Calculated properties

Calculations on cadmium at the indium position (Cd_{In}) in bixbyite indium oxide [No. 206] (on the In site with 6 O neighbours at a mean 2.19 Å, net spin 2 μB at charge +1 and 1 μB at charge 0) with HISS (remark: the same atoms are lower as another defect; the carrier changes its orbital on the way; from an extrapolated curve; such barriers missed their lab check, and real ones can be far lower) yield a classical capture barrier from the configuration-coordinate curves (electron capture at charge +1) of 0.46 eV.
With DD-r2SCAN, we obtain for a complex of tin at the gallium position and an oxygen-site vacancy (Sn_{Ga}–V_{O}) in beta-gallium oxide [No. 12] (on the Ga site with 4 O neighbours at a mean 1.84 Å and the O site with 3 Ga neighbours at a mean 1.91 Å, net spin 1 μB at charge +2 and 0 μB at charge +1, in a metastable form at charge +2) (remark: one charge is never the lowest (negative U); the pair isn't bound at some charges; such barriers missed their lab check, and real ones can be far lower) a classical capture barrier from the configuration-coordinate curves (electron capture at charge +2) of 1.49 eV and a Marcus capture barrier (electron capture at charge +2) of 1.57 eV.
With HISS, we obtain for a complex of substitutional arsenic and a silicon interstitial (As_{Si}–Si_{i}) in diamond cubic silicon (net spin 0 μB at charge +1 and 1 μB at charge 0) (remark: it has rearranged away from the named sites; one vibration describes it poorly; such barriers missed their lab check, and real ones can be far lower) a classical capture barrier from the configuration-coordinate curves (hole capture at charge 0) of 0.23 eV and a Marcus capture barrier (hole capture at charge 0) of 0.01 eV.
Calculations on a complex of titanium at the hafnium position and an oxygen-site vacancy (Ti_{Hf}–V_{O}) in m-hafnium oxide (on the O site with 3 Hf neighbours at a mean 2.08 Å, net spin 2 μB at charge 0 and 1 μB at charge -1, in a metastable form at charge -1) with DD-r2SCAN (remark: such barriers missed their lab check, and real ones can be far lower) yield a classical capture barrier from the configuration-coordinate curves (electron capture at charge 0) of 0.19 eV and a Marcus capture barrier (electron capture at charge 0) of 0.10 eV.
Calculations on Al on Ge's site in rutile GeO2 [P42/mnm] (net spin 1 μB at charge 0 and 0 μB at charge -1) with HSE06 (remark: such barriers missed their lab check, and real ones can be far lower) yield a classical capture barrier from the configuration-coordinate curves (electron capture at charge 0) of 0.86 eV.
With HSE06, we obtain for boron at the carbon position (B_{C}) in 3C-silicon carbide (net spin 1 μB at charge 0 and 0 μB at charge -1) (remark: the carrier changes its orbital on the way; from an extrapolated curve; such barriers missed their lab check, and real ones can be far lower) a classical capture barrier from the configuration-coordinate curves (hole capture at charge -1) of 0.08 eV.
Calculations on Ge on Hf's site in HfZrO4 [Pc] (net spin 1 μB at charge -1 and 0 μB at charge -2) with DD-r2SCAN (remark: one charge is never the lowest (negative U); the host also self-traps holes; such barriers missed their lab check, and real ones can be far lower) yield a classical capture barrier from the configuration-coordinate curves (hole capture at charge -2) of 1.93 eV and a Marcus capture barrier (hole capture at charge -2) of 1.50 eV.
Calculations on Fe on Ga's site next to a vacancy of N in wurtzite GaN [P63mc] (net spin 5 μB at charge +3 and 4 μB at charge +2, in a metastable form at charge +2) with HSE06 (remark: the carrier moves to other atoms on the way, and a lower barrier may exist; from an extrapolated curve; such barriers missed their lab check, and real ones can be far lower) yield a classical capture barrier from the configuration-coordinate curves (electron capture at charge +3) of 2.16 eV.
With r²SCAN, we obtain for arsenic at the oxygen position (As_{O}) in monoclinic zirconia (on the O site with 3 Zr neighbours at a mean 2.09 Å, net spin 0 μB at charge +7 and 1 μB at charge +6) (remark: it has rearranged away from the named sites; one charge is never the lowest (negative U); an unsure charge correction; the carrier changes its orbital on the way; the host also self-traps holes; such barriers missed their lab check, and real ones can be far lower) a classical capture barrier from the configuration-coordinate curves (hole capture at charge +6) of 0.06 eV and a Marcus capture barrier (hole capture at charge +6) of 0.04 eV.
Calculations on F on O's site next to a vacancy of O in α-Al2O3 [R-3c] (net spin 0 μB at charge +3 and 1 μB at charge +2, in a metastable form at charge +3) with DD-r2SCAN (remark: the pair isn't bound at some charges; such barriers missed their lab check, and real ones can be far lower) yield a classical capture barrier from the configuration-coordinate curves (hole capture at charge +2) of 0.98 eV and a Marcus capture barrier (hole capture at charge +2) of 0.91 eV.
Calculations on nickel at the titanium position (Ni_{Ti}) in tetragonal strontium titanate [No. 140] (net spin 0 μB at charge 0 and 1 μB at charge -1) with HSE06 (remark: one charge is never the lowest (negative U); the carrier changes its orbital on the way; depends on the cell's size; may include a distortion of the host itself; from an extrapolated curve; such barriers missed their lab check, and real ones can be far lower) yield a classical capture barrier from the configuration-coordinate curves (electron capture at charge 0) of 0.31 eV.
Calculations on a complex of tin at the indium position and tungsten at the indium position (Sn_{In}–W_{In}) in monoclinic IGZO [No. 10] (with its cations ordered, on the In site with 6 O neighbours at a mean 2.19 Å and the In site with 6 O neighbours at a mean 2.19 Å, net spin 1 μB at charge +3 and 2 μB at charge +2, in a metastable form at charge +3) with HISS (remark: the pair isn't bound at some charges; from an extrapolated curve; such barriers missed their lab check, and real ones can be far lower) yield a classical capture barrier from the configuration-coordinate curves (electron capture at charge +3) of 0.01 eV and a classical capture barrier from the configuration-coordinate curves (hole capture at charge +2) of 0.60 eV.
Calculations on zinc substituting for boron in cubic BN (net magnetization 2 μB (q = +1), 1 μB (q = 0)) with r²SCAN (remark: one charge would lose its carrier to a band; the carrier changes its orbital on the way; depends on the cell's size; such barriers missed their lab check, and real ones can be far lower) yield a classical capture barrier from the configuration-coordinate curves (hole capture at charge 0) of 0.07 eV and a Marcus capture barrier (hole capture at charge 0) of 0.07 eV.
With DD-r2SCAN, we obtain for zinc at the silicon position (Zn_{Si}) in zinc-blende Si0.5Ge0.5 (an ordered alloy, net spin 2 μB at charge 0 and 1 μB at charge -1) (remark: the spin is unsure; depends on the cell's size; from an extrapolated curve; such barriers missed their lab check, and real ones can be far lower) a classical capture barrier from the configuration-coordinate curves (hole capture at charge -1) of 0.24 eV.
With HISS, we obtain for a complex of zinc at the aluminum position and an aluminum-site vacancy (Zn_{Al}–V_{Al}) in w-aluminum nitride (net spin 3 μB at charge +1 and 2 μB at charge 0) (remark: the same atoms are lower as another defect; the spin is unsure; may be a broken-symmetry spin state; from an extrapolated curve; such barriers missed their lab check, and real ones can be far lower) a classical capture barrier from the configuration-coordinate curves (hole capture at charge 0) of 0.01 eV.
With DD-r2SCAN, we obtain for chromium at the cadmium position (Cr_{Cd}) in zinc-blende cadmium telluride (net spin 4 μB at charge 0 and 5 μB at charge -1) (remark: the carrier changes its orbital on the way; such barriers missed their lab check, and real ones can be far lower) a classical capture barrier from the configuration-coordinate curves (electron capture at charge 0) of 0.04 eV, a Marcus capture barrier (electron capture at charge 0) of 0.05 eV and a Marcus capture barrier (hole capture at charge -1) of 2.44 eV.